First-principles data

According to DFT (PBEsol), Co2NiAg (space group P3m1, no. 156) (-0.5% [0001] uniaxial strain) has a D(E) averaged from about 0.2 eV below to about 0.2 eV above E_F of 1.079 states/eV per atom, a degree of spin polarisation around E_F of -69.38 %, a maximum site-projected spin moment of 1.669 Bohr magnetons, a total energy per atom referenced to zero strain of 0.251 meV/atom and an axial stress under uniaxial loading (tensile positive) of -1.284 GPa.
At the TPSS level, NbTa5IrPt (space group Pmm2, no. 25) (constrained to the NbMo5IrPt lattice) shows a D(E) averaged from about 0.2 eV below to about 0.2 eV above E_F of 0.656 states/eV per atom.
According to DFT (LDA), MnFePd3Ni3 (space group P-4m2) has a D(E) averaged from about 0.2 eV below to about 0.2 eV above E_F of 0.785 states/eV per atom, a degree of spin polarisation around E_F of -44.09 % and a maximum site-projected spin moment of 3.426 Bohr magnetons.
According to DFT (r2SCAN), Ni2Cu5 (space group R-3m, no. 166) ((0001) biaxial strain, ε = -1.2%) has a D(E) averaged from about 0.2 eV below to about 0.2 eV above E_F of 0.493 states/eV per atom.
At the DFT (LDA) level, L21 Rh2MnSn shows a D(E) averaged from about 0.2 eV below to about 0.2 eV above E_F of 0.558 states/eV per atom, a mean Fermi velocity ⟨v_F⟩ of 3.773 10⁵ m/s, a degree of spin polarisation around E_F of -6.39 % and a maximum site-projected spin moment of 3.622 Bohr magnetons.
At the rSCAN level, fluorite-type PtAl2 (space group Fm-3m) shows a D(E) averaged from about 0.2 eV below to about 0.2 eV above E_F of 0.372 states/eV per atom and a mean Fermi velocity ⟨v_F⟩ of 10.48 10⁵ m/s.
According to DFT (PBE), Ti2CoCu (space group P4/mmm, no. 123) (+2% [100] uniaxial strain) has a D(E) averaged from about 0.2 eV below to about 0.2 eV above E_F of 1.179 states/eV per atom and a mean Fermi velocity ⟨v_F⟩ of 2.611 10⁵ m/s.
At the vdW-DF level, Ag5PdSn2 (space group Pmm2, no. 25) shows a D(E) averaged from about 0.2 eV below to about 0.2 eV above E_F of 0.301 states/eV per atom.
At the rSCAN level, AlB2-type yttrium diboride (space group P6/mmm, no. 191) (uniaxial ε_[1-100] = +1.5%, ε_⊥ = 0) shows a D(E) averaged from about 0.2 eV below to about 0.2 eV above E_F of 0.281 states/eV per atom, a mean Fermi velocity ⟨v_F⟩ of 6.558 10⁵ m/s, a total energy per atom referenced to zero strain of 2.978 meV/atom and an axial stress under uniaxial loading (tensile positive) of 5.298 GPa.
At the DFT (r2SCAN) level, PbCaRuO4 (space group I4mm, no. 107) shows a D(E) averaged from about 0.2 eV below to about 0.2 eV above E_F of 0.460 states/eV per atom.
According to DFT (LDA), HfTe2 (space group P-3m1) (at 4 GPa) has a D(E) averaged from about 0.2 eV below to about 0.2 eV above E_F of 0.317 states/eV per atom and a mean Fermi velocity ⟨v_F⟩ of 6.376 10⁵ m/s.
According to DFT (PBEsol), CoPdSi2 (space group P21, no. 4) ((001) biaxial strain, ε = -1.5%) has a D(E) averaged from about 0.2 eV below to about 0.2 eV above E_F of 0.410 states/eV per atom, a total energy per atom referenced to zero strain of 3.766 meV/atom and an average in-plane stress (σ_xx + σ_yy)/2 (tensile > 0) of -3.213 GPa.
At the DFT (LDA) level, Ta2VC3 (space group I4/mmm, no. 139) ((001) biaxial strain, ε = +1.5%) shows a D(E) averaged from about 0.2 eV below to about 0.2 eV above E_F of 0.437 states/eV per atom, a total energy per atom referenced to zero strain of 12.13 meV/atom and an average in-plane stress (σ_xx + σ_yy)/2 (tensile > 0) of 11.86 GPa.
According to DFT (LDA), CsCl-type ruthenium monosilicide has a D(E) averaged from about 0.2 eV below to about 0.2 eV above E_F of 0.117 states/eV per atom and an energy relative to the P213 phase of -12.92 meV/atom.
According to DFT (PBEsol), layered perovskite Sr2MoO4 (space group I4/mmm, no. 139) (+2.4% [100] uniaxial strain) has a D(E) averaged from about 0.2 eV below to about 0.2 eV above E_F of 0.412 states/eV per atom, a total energy per atom referenced to zero strain of 6.019 meV/atom and an axial stress under uniaxial loading (tensile positive) of 5.554 GPa.
According to DFT (LDA), WMoN2 (space group P63/mmc) has a D(E) averaged from about 0.2 eV below to about 0.2 eV above E_F of 0.339 states/eV per atom.